DFT results

## triclinic Cu₃GaO₁₄V₄ (P1, #1)
r²SCAN+U results
μ_0M_s: 0.081 T

## KCoVS3 (P21/m)
r2SCAN results
μ_0M_s: 0.095 T
Fermi-level spin polarization: -34 %

## orthorhombic Cu₅GaZr₆ (Immm, #71)
r2SCAN results
μ_0M_s: 0.20 T
Fermi-level spin polarization: -51 %

## triclinic EuNa₃Nb₂O₁₂Ti₂ (P1, #1)
r2SCAN results
μ_0M_s: 0.30 T

## monoclinic I₄PuSr (C2/m, #12)
r²SCAN+rVV10 results
μ_0M_s: 0.27 T
Fermi-level spin polarization: 100 %

## trigonal K₃O₉Pu₂Y (P3̄m1, #164)
r2SCAN results
μ_0M_s: 0.10 T

## cubic BMn₂Pt₆ (Fm3̄m, #225)
r2SCAN results
μ_0M_s: 0.86 T
Fermi-level spin polarization: -1 %

## rhombohedral Al₈Eu₃Th (R3m, #160)
r2SCAN results
μ_0M_s: 0.33 T
Fermi-level spin polarization: 4 %

## rhombohedral Mg₄MnN₈Nb₃ (R3̄m, #166)
r2SCAN results
μ_0M_s: 0.30 T
Fermi-level spin polarization: 37 %

## cubic FeFr₃H₆ (Fm3̄m, #225)
r2SCAN results
μ_0M_s: 0.060 T

## hexagonal IrLa₆Sb₂ (P6̄2m, #189)
r²SCAN+rVV10 results
μ_0M_s: 0.075 T
Fermi-level spin polarization: -31 %

## Mn2FeRh3 (P4/mmm)
r2SCAN results
μ_0M_s: 1.87 T
Fermi-level spin polarization: 72 %